Calculated properties

PBEsol gives BaSrCu2P2 in P-3m1 a lowest ω_opt(Γ) (< 0 if imaginary) of 83.49 cm-1.

PBEsol predicts that CuAg₂GeS₄ in I4̄ has a lowest ω_opt(Γ) (< 0 if imaginary) of 44.94 cm-1, a 300 K lattice-scattering resistivity in the basal plane of 75.79 micro-ohm cm, a phonon-induced electrical resistivity in the c direction at room temperature of 87.23 micro-ohm cm, an EPC constant λ of 0.433 and an electron mean free path λ (300 K) of 3.734 nm.